Computed values

formula & case & theory & remark & result \\
\hline
W (110), bare & reaction Hf(MeCp)2Me(OMe) → C14H19HfO* + H* (by C-H scission; Hf(MeCp)2Me(OMe) = methoxo(methyl)bis(methylcyclopentadienyl)hafnium) at a full inhibitor layer of butanal (bound by butanal → C4H7O* + ½ H2; 4.0 per nm²), less one molecule per cell,, in-plane cell area 1.48 nm² & optB88-vdW//r²SCAN+rVV10 & not checked against measurements & apparent activation energy relative to the separated reactants 0.09 eV; activation barrier from the adsorbed state 1.40 eV; ΔE$_{TS}$ = E$_{TS}$(with inhibitor) − E$_{TS}$(without inhibitor), best site on each surface 2.32 eV; reaction energy with the products still adsorbed, referenced to the separated reactants -0.51 eV \\
amorphous ZrO2 & reaction Zr-O + H2O → Zr-OH + H-O of one molecule with one Zr-O bond, at one 2.05 Å bond picked as typical, with the attacked Zr bonded to 7 O, and the leaving O to 3 Zr at angles of 98° and 140° to the bond & r²SCAN on r²SCAN+rVV10 geometries & barely checked against measurements; a learned potential made the glass; other bonds change too; probably about 0.2 eV too low, to judge by coupled cluster on molecules; the search is unsure in glasses with a metal; the attacked bond doesn't fully break & energy of the activated complex relative to the free gas and the bare glass 1.87 eV; E$_a$ (from the molecule's lowest state next to the bond) 0.16 eV \\
methylated amorphous SiO2 (a model of SiOCH), with 2.8 Si-CH3 and 1.4 OH per nm² & reaction O-[C4H12NSi]* + MoO2Cl2 → O-MoOCl2(O[C4H12NSi])* at a full inhibitor layer of bis(dimethylamino)dimethylsilane (bound by SiMe2(NMe2)2 + H* → SiC4H12N* + C2H7N; 0.7 per nm²), 1.45 nm² cell & HSE06-D3(BJ)//r²SCAN+rVV10 & not checked against measurements; from a constrained structure, not a true saddle; one patch of a glass that a learned potential made; the slab may have a lower form & apparent activation energy relative to the separated reactants 1.31 eV; activation barrier from the adsorbed state 1.99 eV \\
Ru (0001), bare & reaction Ru(dmbd)(CO)3 → Ru(dmbd)(CO)3* (between the inhibitors; Ru(dmbd)(CO)3 = tricarbonyl(2,3-dimethylbutadiene)ruthenium) at a full inhibitor layer of acetylacetone (enol) (bound by Hacac → C5H7O2* + ½ H2; 2.5 per nm²), less one molecule per cell,, in-plane cell area 1.57 nm² & r²SCAN+rVV10 & not checked against measurements; the top may be a constrained point on the way into the layer & apparent activation energy relative to the separated reactants -0.52 eV; activation barrier from the adsorbed state 0.52 eV \\
bare Mo(110) & reaction Mo(NtBu)2(NMe2)2 → Mo(NtBu)(NMe2)2* + NtBu* (Mo(NtBu)2(NMe2)2 = bis(tert-butylimido)bis(dimethylamido)molybdenum) at a full inhibitor layer of bis(dimethylamino)dimethylsilane (bound by SiMe2(NMe2)2 → SiC6H17N2* + ½ H2; 2.0 per nm²), 1.54 nm² cell & r²SCAN+rVV10 & not checked against measurements; from a constrained structure, not a true saddle; its electronic state is in doubt & apparent activation energy relative to the separated reactants 5.45 eV; activation barrier from the adsorbed state 6.21 eV; ΔE$_{TS}$ = E$_{TS}$(with inhibitor) − E$_{TS}$(without inhibitor), best site on each surface 10.27 eV \\
a-Al$_2$O$_3$ (7.2 OH/nm²) & reaction O-H* + MoO2Cl2 → O-MoO2Cl* + HCl at a full inhibitor layer of (diethylamino)trimethylsilane (bound by SiMe3(NEt2) + H* → SiC3H9* + C4H11N; 2.7 per nm²), less one molecule per cell,, in-plane cell area 1.11 nm² & HSE06-D3(BJ)//r²SCAN+rVV10 & not checked against measurements; one patch of a glass that a learned potential made; the slab has a lower form & apparent activation energy relative to the separated reactants -0.17 eV; activation barrier from the adsorbed state 1.09 eV; reaction energy with the products still adsorbed, referenced to the separated reactants -0.85 eV; overall reaction energy, separated reactants to separated products -0.44 eV \\
amorphous Al3O3N & reaction Al-O + H2O → Al-OH + H-O of one molecule with one Al-O bond, at one 1.74 Å bond picked for a low transition state, with the attacked Al bonded to 3 O and 1 N, and the leaving O to 3 Al at angles of 117° and 126° to the bond & rev-vdW-DF2 on r²SCAN+rVV10 geometries & barely checked against measurements; a learned potential made the glass; other bonds change too; probably about 0.2 eV too low, to judge by coupled cluster on molecules; the search is unsure in glasses with a metal; the attacked bond doesn't fully break & energy of the activated complex relative to the free gas and the bare glass 0.44 eV \\
a-HfO$_2$ (6.7 OH/nm²) & reaction O-H* + Hf(NMe2)4 → O-Hf(NMe2)3* + HNMe2 (Hf(NMe2)4 = tetrakis(dimethylamido)hafnium) at a full inhibitor layer of 3-hexyne (bound by hexyne + H* → C6H11*; 2.5 per nm²), less one molecule per cell,, in-plane cell area 1.19 nm² & optB88-vdW//r²SCAN+rVV10 & not checked against measurements; one patch of a glass that a learned potential made & apparent activation energy relative to the separated reactants -1.00 eV; activation barrier from the adsorbed state 0.31 eV; ΔE$_{TS}$ = E$_{TS}$(with inhibitor) − E$_{TS}$(without inhibitor), best site on each surface 1.02 eV; reaction energy with the products still adsorbed, referenced to the separated reactants -2.00 eV; overall reaction energy, separated reactants to separated products -1.55 eV \\
Cu (111), bare & reaction RuO4 → RuO4* (between the inhibitors) at a full inhibitor layer of butylamine (bound by BuNH2 → C4H10N* + ½ H2; 6.1 per nm²), in-plane cell area 1.48 nm² & rev-vdW-DF2//r²SCAN+rVV10 & not checked against measurements; the top may be a constrained point on the way into the layer & apparent activation energy relative to the separated reactants 1.04 eV \\
a-WO$_3$ surface (4.1 OH nm⁻²) representing the native oxide of tungsten & reaction O-H* + Ru(EtCp)2 → O-Ru(EtCp)* + EtCpH (Ru(EtCp)2 = bis(ethylcyclopentadienyl)ruthenium) at a full inhibitor layer of butylphosphonic acid (bound by BuPO3H2 + OH* → PC4H10O3* + H2O; 1.4 per nm²), less one molecule per cell,, in-plane cell area 1.46 nm² & HSE06-D3(BJ)//r²SCAN+rVV10 & not checked against measurements; from a constrained structure, not a true saddle; one patch of a glass that a learned potential made & apparent activation energy relative to the separated reactants 0.05 eV; activation barrier from the adsorbed state 1.54 eV; ΔE$_{TS}$ = E$_{TS}$(with inhibitor) − E$_{TS}$(without inhibitor), best site on each surface 0.18 eV \\
TiN(111) with a full monolayer of O at the next-layer N lattice sites and 1/3 ML H bonded to O & reaction [C5H13O2Si]* + Ru(tmm)(CO)3 → [C5H13O2Si]Ru(tmm)(CO)2* + CO (Ru(tmm)(CO)3 = tricarbonyl(trimethylenemethane)ruthenium) at a full inhibitor layer of trimethoxy(propyl)silane (bound by Si(nPr)(OMe)3 + H* → SiC5H13O2* + CH4O; 1.8 per nm²), in-plane cell area 1.62 nm² & r²SCAN+rVV10 & not checked against measurements & apparent activation energy relative to the separated reactants 1.49 eV; activation barrier from the adsorbed state 2.13 eV; reaction energy with the products still adsorbed, referenced to the separated reactants 1.11 eV; overall reaction energy, separated reactants to separated products 1.31 eV \\
sp²-bonded a-BN & reaction B-N + NH3 → B-NH2 + H-N of one molecule with one B-N bond, bond selected as typical, B–N distance 1.46 Å, first shell of 3 N for the attacked B and 3 B for the leaving N, B–N–B angles involving the bond 106°, 128° & r²SCAN on r²SCAN+rVV10 geometries & barely checked against measurements; the glass is a bond-switching model; other bonds change too; probably about 0.2 eV too low, to judge by coupled cluster on molecules; the highest of 2 saddles & energy of the activated complex relative to the free gas and the bare glass 2.33 eV \\
amorphous hydrogenated silicon nitride (SiN:H) with 20 atomic percent hydrogen (simulation cell Si$_{44}$N$_{62}$H$_{26}$) & reaction Si-H + CH3OH → Si-OCH3 + H2 of one molecule with one Si-H bond, for a single 1.47 Å bond judged typical, the attacked silicon binding hydrogen at 1.47 Å and three nitrogen atoms at 1.70, 1.73 and 1.78 Å, the leaving hydrogen binding 1 Si & PBE0-D3(BJ) on r²SCAN+rVV10 geometries & barely checked against measurements; the glass is a bond-switching model; probably about 0.2 eV too low, to judge by coupled cluster on molecules & energy of the activated complex relative to the free gas and the bare glass 1.96 eV; E$_a$ (from the molecule's lowest state next to the bond) 1.62 eV \\
bare Pt(111) & reaction [C2H4O]H* + MoO2Cl2 → [C2H4O]MoO2Cl* + HCl at a full inhibitor layer of ethanol (bound by EtOH → C2H5O* + ½ H2; 4.2 per nm²), 1.67 nm² cell & r²SCAN+rVV10 & not checked against measurements; an unconfirmed saddle; the reference layer relaxed to a lower form & apparent activation energy relative to the separated reactants -0.23 eV; activation barrier from the adsorbed state 0.51 eV \\
hydrogenated silicon-rich silicon nitride (SRN, a-SiN:H, H atomic fraction 13%) represented by Si$_{52}$N$_{56}$H$_{16}$ & reaction Si-N + H2O → Si-OH + H-N of one molecule with one Si-N bond, bond selected as typical, Si–N distance 1.71 Å, first shell of 4 N for the attacked Si and 3 Si for the leaving N, Si–N–Si angles involving the bond 105°, 117° & r²SCAN+rVV10 & barely checked against measurements; the glass is a bond-switching model; probably about 0.2 eV too low, to judge by coupled cluster on molecules; the attacked bond doesn't fully break & energy of the activated complex relative to the free gas and the bare glass 1.39 eV; E$_a$ (from the molecule's lowest state next to the bond) 1.90 eV \\
Si$_2$N$_2$O (amorphous) & reaction Si-O + NH3 → Si-NH2 + H-O of one molecule with one Si-O bond, one bond chosen as representative, 1.61 Å long, coordination 1 O + 3 N at the attacked Si and 2 Si at the leaving O, angle at that O 163° & PBE0-D3(BJ) on r²SCAN+rVV10 geometries & barely checked against measurements; a learned potential made the glass; probably about 0.2 eV too low, to judge by coupled cluster on molecules; the highest of 2 saddles; a higher saddle may lie on the way & energy of the activated complex relative to the free gas and the bare glass 2.95 eV \\
non-crystalline Si$_3$N$_4$ with 4.3 surface NH$_2$ and 4.3 surface NH per square nanometer & reaction N-H* + HfCl4 → N-HfCl3* + HCl at a full inhibitor layer of 2,2,6,6-tetramethyl-3,5-heptanedione (enol) (bound by Hthd + NH2* → C11H19O2* + NH3; 1.7 per nm²), in-plane cell area 1.16 nm² & optB88-vdW//r²SCAN+rVV10 & not checked against measurements; a higher saddle may lie on the way; its edge-sharing tetrahedra may be unusually reactive; one patch of a glass that a learned potential made; the slab has a lower form & apparent activation energy relative to the separated reactants 2.27 eV; activation barrier from the adsorbed state 2.83 eV; ΔE$_{TS}$ = E$_{TS}$(with inhibitor) − E$_{TS}$(without inhibitor), best site on each surface 3.49 eV \\
a-TiO$_2$ (4.1 OH/nm²) & reaction O-[C6H11]* + Hf(NMe2)4 → O-Hf(NMe2)3* + [C6H11]NMe2 (Hf(NMe2)4 = tetrakis(dimethylamido)hafnium) at a full inhibitor layer of 3-hexyne (bound by hexyne + H* → C6H11*; 2.7 per nm²), less one molecule per cell,, in-plane cell area 1.46 nm² & HSE06-D3(BJ)//r²SCAN+rVV10 & not checked against measurements; one patch of a glass that a learned potential made & apparent activation energy relative to the separated reactants -0.17 eV; activation barrier from the adsorbed state 0.76 eV; reaction energy with the products still adsorbed, referenced to the separated reactants -2.23 eV; overall reaction energy, separated reactants to separated products -1.52 eV \\
borophosphosilicate glass with three B and two P to 14 Si (modelled as Si28B6P4O75) & reaction B-O + H2 → B-H + H-O of one molecule with one B-O bond, at one 1.37 Å bond picked for a low transition state, with the attacked B bonded to 3 O, and the leaving O to 1 B and 1 Si at an angle of 129° to the bond & r²SCAN+rVV10 & barely checked against measurements; the glass is a bond-switching model; probably about 0.2 eV too low, to judge by coupled cluster on molecules; the highest of 2 saddles & energy of the activated complex relative to the free gas and the bare glass 1.74 eV; E$_a$ (from the molecule's lowest state next to the bond) 1.37 eV \\
amorphous Si$_{40}$O$_{70}$ (SiOₓ, x = 1.75) & reaction Si-O + HF → Si-F + H-O of one molecule with one Si-O bond, scission of a representative 1.62 Å bond, with 4 O around the attacked silicon and 2 Si subtending 135° at the leaving oxygen & r²SCAN on r²SCAN+rVV10 geometries & barely checked against measurements; the glass is a bond-switching model; probably about 0.2 eV too low, to judge by coupled cluster on molecules; the attacked bond doesn't fully break; a higher saddle may lie on the way & energy of the activated complex relative to the free gas and the bare glass 1.15 eV; E$_a$ (from the molecule's lowest state next to the bond) 1.49 eV \\
Cu$_2$O(100) with 5.6 bridging OH/nm² (model of native copper oxide) & reaction Hf(NMe2)4 → Hf(NMe2)3* + NMe2* (Hf(NMe2)4 = tetrakis(dimethylamido)hafnium) at a full inhibitor layer of acetylacetone (enol) (bound by Hacac + OH* → C5H7O2* + H2O; 2.8 per nm²), in-plane cell area 1.43 nm² & r²SCAN+rVV10 & not checked against measurements; a higher saddle may lie on the way; an unconfirmed saddle & apparent activation energy relative to the separated reactants 2.20 eV; activation barrier from the adsorbed state 2.82 eV \\
La$_2$Si$_2$O$_7$ (amorphous) & reaction La-O + H2O → La-OH + H-O of one molecule with one La-O bond, on average for 3 bonds taken as representative & r²SCAN+rVV10 & barely checked against measurements; a learned potential made the glass; probably about 0.2 eV too low, to judge by coupled cluster on molecules; the search is unsure in glasses with a metal; many such bonds gave no path; at some sites the attacked bond doesn't fully break; at some sites a higher saddle may lie on the way & energy of the activated complex relative to the free gas and the bare glass 0.22 eV \\
OSG network (SiCOH) of composition Si$_{30}$C$_{10}$O$_{55}$H$_{30}$ with a third as many CH3 groups as silicon atoms & reaction Si-CH3 + NH3 → Si-NH2 + CH4 of one molecule with one Si-CH3 bond, attack at the Si of one SiO3C1 unit, 1.84 Å bond picked for low saddle-point energy, leaving C attached to 3 H and 1 Si at 107°, 113° and 114° to this bond & PBE0-D3(BJ) on r²SCAN+rVV10 geometries & barely checked against measurements; the glass is a bond-switching model; probably about 0.2 eV too low, to judge by coupled cluster on molecules & energy of the activated complex relative to the free gas and the bare glass 1.89 eV; E$_a$ (from the molecule's lowest state next to the bond) 1.88 eV \\
amorphous SiOₓ with x = 1.5 (modelled as Si44O66) & reaction Si-Si + HF → Si-F + H-Si of one molecule with one Si-Si bond, at one 2.33 Å bond picked as typical, with the attacked Si bonded to 1 O and 3 Si, and the leaving Si to 3 O and 1 Si at angles of 105°, 110° and 115° to the bond & r²SCAN+rVV10 & barely checked against measurements; the glass is a bond-switching model; other bonds change too; probably about 0.2 eV too low, to judge by coupled cluster on molecules & energy of the activated complex relative to the free gas and the bare glass 1.11 eV; E$_a$ (from the molecule's lowest state next to the bond) 1.14 eV \\